DFT results

crystal & space group & theory & calculated band gap [eV] \\
\hline
RuPt$_{5}$ & Cmmm & BLYP+SOC & 0.00 \\